Simulation summary

| Crystal | Symmetry | Functional | Result |
|---|---|---|---|
| orthorhombic BaCoSi2 | Cmcm, orthorhombic | DFT (r2SCAN) | highest magnetic moment on any atom 1.36 μB; magnetic polarization J 0.00 T; absolute DOS spin polarization at E_F 0.00 %; energy change from FM to the most stable non-FM ordering -36 meV per magnetic atom |
| orthorhombic LaMn4Si2 | Cmmm, orthorhombic | DFT (r2SCAN) | ΔE_f -0.41 eV/atom |
| CF4 | C2/c | r²SCAN+D4 | bulk modulus B_0 7 GPa |
| K2Cu9CdV6O26 | Pm | r²SCAN+U | ρ_calc 4.57 g/cm³; signed distance to the hull of all other phases (positive above) 6 meV/atom |